HSE06 with spin–orbit coupling gives holes in CH3CsN2O (P212121) (remark: The holes are so heavy that they may hop rather than move in bands, which the calculation assumes) a thermoelectric power (TEP) at 900 K with doping of 1e+18 per cubic centimetre of 820 μV K⁻¹, a thermoelectric power (TEP) at 900 K with doping of 1e+19 per cubic centimetre of 622 μV K⁻¹, a thermoelectric power (TEP) at 900 K with doping of 1e+20 per cubic centimetre of 423 μV K⁻¹ and a thermoelectric power (TEP) at 900 K with doping of 1e+21 per cubic centimetre of 224 μV K⁻¹.

r2SCAN with spin–orbit coupling predicts that positive charge carriers (holes) in beta-MoAg2O4 has a thermoelectric power (TEP) at 900 K with doping of 1e+18 per cubic centimetre of 867 μV K⁻¹, a thermoelectric power (TEP) at 900 K with doping of 1e+19 per cubic centimetre of 668 μV K⁻¹, a thermoelectric power (TEP) at 900 K with doping of 1e+20 per cubic centimetre of 470 μV K⁻¹ and a thermoelectric power (TEP) at 900 K with doping of 1e+21 per cubic centimetre of 276 μV K⁻¹.

HSE06 with spin–orbit coupling predicts that holes in LaYCu2O2Se2 (P4mm) has a thermoelectric power (TEP) at 900 K with doping of 1e+18 per cubic centimetre of 695 μV K⁻¹, a thermoelectric power (TEP) at 900 K with doping of 1e+19 per cubic centimetre of 497 μV K⁻¹, a thermoelectric power (TEP) at 900 K with doping of 1e+20 per cubic centimetre of 305 μV K⁻¹ and a thermoelectric power (TEP) at 900 K with doping of 1e+21 per cubic centimetre of 138 μV K⁻¹.

r2SCAN with spin–orbit coupling gives positive charge carriers (holes) in NaZn2HP2O8 (No. 2) (remark: The holes are so heavy that they may hop rather than move in bands, which the calculation assumes) a thermoelectric power (TEP) at 900 K with doping of 1e+18 per cubic centimetre of 823 μV K⁻¹, a thermoelectric power (TEP) at 900 K with doping of 1e+19 per cubic centimetre of 625 μV K⁻¹, a thermoelectric power (TEP) at 900 K with doping of 1e+20 per cubic centimetre of 426 μV K⁻¹ and a thermoelectric power (TEP) at 900 K with doping of 1e+21 per cubic centimetre of 228 μV K⁻¹.

r2SCAN with spin–orbit coupling gives electrons in Sc11Nb3O24 (P1) (remark: The electrons are so heavy that they may hop rather than move in bands, which the calculation assumes) a thermoelectric power (TEP) at 900 K with doping of 1e+18 per cubic centimetre of -780 μV K⁻¹, a thermoelectric power (TEP) at 900 K with doping of 1e+19 per cubic centimetre of -581 μV K⁻¹, a thermoelectric power (TEP) at 900 K with doping of 1e+20 per cubic centimetre of -382 μV K⁻¹ and a thermoelectric power (TEP) at 900 K with doping of 1e+21 per cubic centimetre of -180 μV K⁻¹.

r2SCAN with spin–orbit coupling gives holes in chalcopyrite ZnSiAs2 (I-42d) a thermoelectric power (TEP) at 900 K with doping of 1e+18 per cubic centimetre of 640 μV K⁻¹, a thermoelectric power (TEP) at 900 K with doping of 1e+19 per cubic centimetre of 444 μV K⁻¹, a thermoelectric power (TEP) at 900 K with doping of 1e+20 per cubic centimetre of 260 μV K⁻¹ and a thermoelectric power (TEP) at 900 K with doping of 1e+21 per cubic centimetre of 117 μV K⁻¹.

r2SCAN with spin–orbit coupling gives holes in hexagonal Dy(OH)3 (P63/m) a thermoelectric power (TEP) at 900 K with doping of 1e+18 per cubic centimetre of 714 μV K⁻¹, a thermoelectric power (TEP) at 900 K with doping of 1e+19 per cubic centimetre of 516 μV K⁻¹, a thermoelectric power (TEP) at 900 K with doping of 1e+20 per cubic centimetre of 323 μV K⁻¹ and a thermoelectric power (TEP) at 900 K with doping of 1e+21 per cubic centimetre of 157 μV K⁻¹.

r2SCAN with spin–orbit coupling gives holes in SrBiF5 (C2/c) a thermoelectric power (TEP) at 900 K with doping of 1e+18 per cubic centimetre of 729 μV K⁻¹, a thermoelectric power (TEP) at 900 K with doping of 1e+19 per cubic centimetre of 531 μV K⁻¹, a thermoelectric power (TEP) at 900 K with doping of 1e+20 per cubic centimetre of 333 μV K⁻¹ and a thermoelectric power (TEP) at 900 K with doping of 1e+21 per cubic centimetre of 139 μV K⁻¹.

HSE06 with spin–orbit coupling predicts that positive charge carriers (holes) in alarsite (AlAsO4) (remark: The holes are so heavy that they may hop rather than move in bands, which the calculation assumes) has a thermoelectric power (TEP) at 900 K with doping of 1e+18 per cubic centimetre of 892 μV K⁻¹, a thermoelectric power (TEP) at 900 K with doping of 1e+19 per cubic centimetre of 694 μV K⁻¹, a thermoelectric power (TEP) at 900 K with doping of 1e+20 per cubic centimetre of 495 μV K⁻¹ and a thermoelectric power (TEP) at 900 K with doping of 1e+21 per cubic centimetre of 298 μV K⁻¹.

r2SCAN with spin–orbit coupling predicts that electrons in the conduction band of WNb2Ba4O12 (No. 160) has a thermoelectric power (TEP) at 900 K with doping of 1e+18 per cubic centimetre of -752 μV K⁻¹, a thermoelectric power (TEP) at 900 K with doping of 1e+19 per cubic centimetre of -554 μV K⁻¹, a thermoelectric power (TEP) at 900 K with doping of 1e+20 per cubic centimetre of -360 μV K⁻¹ and a thermoelectric power (TEP) at 900 K with doping of 1e+21 per cubic centimetre of -190 μV K⁻¹.

HSE06 with spin–orbit coupling gives electrons in the conduction band of AlOCl (No. 59) a thermoelectric power (TEP) at 900 K with doping of 1e+18 per cubic centimetre of -515 μV K⁻¹, a thermoelectric power (TEP) at 900 K with doping of 1e+19 per cubic centimetre of -319 μV K⁻¹ and a thermoelectric power (TEP) at 900 K with doping of 1e+20 per cubic centimetre of -141 μV K⁻¹.

HSE06 with spin–orbit coupling predicts that electrons in RbGeCl3 (P21/m) has a thermoelectric power (TEP) at 900 K with doping of 1e+18 per cubic centimetre of -798 μV K⁻¹, a thermoelectric power (TEP) at 900 K with doping of 1e+19 per cubic centimetre of -600 μV K⁻¹, a thermoelectric power (TEP) at 900 K with doping of 1e+20 per cubic centimetre of -403 μV K⁻¹ and a thermoelectric power (TEP) at 900 K with doping of 1e+21 per cubic centimetre of -217 μV K⁻¹.

HSE06 with spin–orbit coupling predicts that electrons in the conduction band of TiAs2O7 (No. 15) has a thermoelectric power (TEP) at 900 K with doping of 1e+18 per cubic centimetre of -774 μV K⁻¹, a thermoelectric power (TEP) at 900 K with doping of 1e+19 per cubic centimetre of -575 μV K⁻¹, a thermoelectric power (TEP) at 900 K with doping of 1e+20 per cubic centimetre of -378 μV K⁻¹ and a thermoelectric power (TEP) at 900 K with doping of 1e+21 per cubic centimetre of -190 μV K⁻¹.

r2SCAN with spin–orbit coupling predicts that electrons in the conduction band of ordered MgHf0.5Ti0.5N2 (No. 10) (remark: The undoped crystal's own electrons and holes change the coefficient by 10 μV/K or more up to 10¹⁸ per cm³ at 900 K, and the second set's often at heavier doping and lower temperature too. Those values hang on the gap, and on giving electrons and holes the same relaxation time. r2SCAN usually makes a gap too narrow. HSE06 gives these bands a gap of 1.54 eV) has a thermoelectric power (TEP) at 900 K with doping of 1e+18 per cubic centimetre of -479 μV K⁻¹, a thermoelectric power (TEP) at 900 K with doping of 1e+19 per cubic centimetre of -461 μV K⁻¹, a thermoelectric power (TEP) at 900 K with doping of 1e+20 per cubic centimetre of -273 μV K⁻¹ and a thermoelectric power (TEP) at 900 K with doping of 1e+21 per cubic centimetre of -116 μV K⁻¹.

hybrid DFT (HSE06) predicts that electrons in TbCuPb (P63mc) has a thermoelectric power (TEP) at 900 K with doping of 1e+18 per cubic centimetre of -26 μV K⁻¹, a thermoelectric power (TEP) at 900 K with doping of 1e+19 per cubic centimetre of -26 μV K⁻¹, a thermoelectric power (TEP) at 900 K with doping of 1e+20 per cubic centimetre of -28 μV K⁻¹ and a thermoelectric power (TEP) at 900 K with doping of 1e+21 per cubic centimetre of -32 μV K⁻¹.

r2SCAN with spin–orbit coupling predicts that electrons in the conduction band of La2OC2N4 (No. 15) has a thermoelectric power (TEP) at 900 K with doping of 1e+18 per cubic centimetre of -760 μV K⁻¹, a thermoelectric power (TEP) at 900 K with doping of 1e+19 per cubic centimetre of -561 μV K⁻¹, a thermoelectric power (TEP) at 900 K with doping of 1e+20 per cubic centimetre of -364 μV K⁻¹ and a thermoelectric power (TEP) at 900 K with doping of 1e+21 per cubic centimetre of -170 μV K⁻¹.

r2SCAN with spin–orbit coupling predicts that electrons in the conduction band of Rb2B12H12 (No. 202) has a thermoelectric power (TEP) at 900 K with doping of 1e+18 per cubic centimetre of -562 μV K⁻¹, a thermoelectric power (TEP) at 900 K with doping of 1e+19 per cubic centimetre of -365 μV K⁻¹ and a thermoelectric power (TEP) at 900 K with doping of 1e+20 per cubic centimetre of -178 μV K⁻¹.

r2SCAN with spin–orbit coupling gives positive charge carriers (holes) in LaNbO6Te (No. 2) (remark: The holes are so heavy that they may hop rather than move in bands, which the calculation assumes) a thermoelectric power (TEP) at 900 K with doping of 1e+18 per cubic centimetre of 761 μV K⁻¹, a thermoelectric power (TEP) at 900 K with doping of 1e+19 per cubic centimetre of 563 μV K⁻¹, a thermoelectric power (TEP) at 900 K with doping of 1e+20 per cubic centimetre of 364 μV K⁻¹ and a thermoelectric power (TEP) at 900 K with doping of 1e+21 per cubic centimetre of 167 μV K⁻¹.

r2SCAN with spin–orbit coupling gives holes in HfBe5 (P6/mmm) (remark: The undoped crystal's own electrons and holes change the coefficient by 10 μV/K or more up to 10²¹ per cm³ at 300 K, up to 10²¹ at 600 K and up to 10²¹ at 900 K, and the second set's often at heavier doping and lower temperature too. Those values hang on the overlap, and on giving electrons and holes the same relaxation time. HSE06 gives these bands no gap) a thermoelectric power (TEP) at 900 K with doping of 1e+18 per cubic centimetre of 17 μV K⁻¹, a thermoelectric power (TEP) at 900 K with doping of 1e+19 per cubic centimetre of 17 μV K⁻¹, a thermoelectric power (TEP) at 900 K with doping of 1e+20 per cubic centimetre of 17 μV K⁻¹ and a thermoelectric power (TEP) at 900 K with doping of 1e+21 per cubic centimetre of 20 μV K⁻¹.

HSE06 with spin–orbit coupling predicts that positive charge carriers (holes) in OsSc3C4 (No. 12) has a thermoelectric power (TEP) at 900 K with doping of 1e+18 per cubic centimetre of 30 μV K⁻¹, a thermoelectric power (TEP) at 900 K with doping of 1e+19 per cubic centimetre of 30 μV K⁻¹, a thermoelectric power (TEP) at 900 K with doping of 1e+20 per cubic centimetre of 30 μV K⁻¹ and a thermoelectric power (TEP) at 900 K with doping of 1e+21 per cubic centimetre of 31 μV K⁻¹.

hybrid DFT (HSE06) gives holes in Dy2O2S (P-3m1) a thermoelectric power (TEP) at 900 K with doping of 1e+18 per cubic centimetre of 727 μV K⁻¹, a thermoelectric power (TEP) at 900 K with doping of 1e+19 per cubic centimetre of 529 μV K⁻¹, a thermoelectric power (TEP) at 900 K with doping of 1e+20 per cubic centimetre of 331 μV K⁻¹ and a thermoelectric power (TEP) at 900 K with doping of 1e+21 per cubic centimetre of 139 μV K⁻¹.

r2SCAN with spin–orbit coupling predicts that electrons in the conduction band of BiGa3B4O12 (No. 155) has a thermoelectric power (TEP) at 900 K with doping of 1e+18 per cubic centimetre of -792 μV K⁻¹, a thermoelectric power (TEP) at 900 K with doping of 1e+19 per cubic centimetre of -593 μV K⁻¹, a thermoelectric power (TEP) at 900 K with doping of 1e+20 per cubic centimetre of -395 μV K⁻¹ and a thermoelectric power (TEP) at 900 K with doping of 1e+21 per cubic centimetre of -193 μV K⁻¹.

r2SCAN with spin–orbit coupling gives electrons in the conduction band of CdCu2GeSe3S (No. 8) (remark: The undoped crystal's own electrons and holes change the coefficient by 10 μV/K or more up to 10¹⁸ per cm³ at 600 K and up to 10¹⁹ at 900 K, and the second set's often at heavier doping and lower temperature too. Those values hang on the gap, and on giving electrons and holes the same relaxation time. r2SCAN usually makes a gap too narrow. HSE06 gives these bands a gap of 0.97 eV) a thermoelectric power (TEP) at 900 K with doping of 1e+18 per cubic centimetre of -126 μV K⁻¹, a thermoelectric power (TEP) at 900 K with doping of 1e+19 per cubic centimetre of -154 μV K⁻¹ and a thermoelectric power (TEP) at 900 K with doping of 1e+20 per cubic centimetre of -115 μV K⁻¹.

r2SCAN with spin–orbit coupling predicts that holes in VO(PO4) (P4/n) (remark: The holes are so heavy that they may hop rather than move in bands, which the calculation assumes) has a thermoelectric power (TEP) at 900 K with doping of 1e+18 per cubic centimetre of 914 μV K⁻¹, a thermoelectric power (TEP) at 900 K with doping of 1e+19 per cubic centimetre of 715 μV K⁻¹, a thermoelectric power (TEP) at 900 K with doping of 1e+20 per cubic centimetre of 517 μV K⁻¹ and a thermoelectric power (TEP) at 900 K with doping of 1e+21 per cubic centimetre of 318 μV K⁻¹.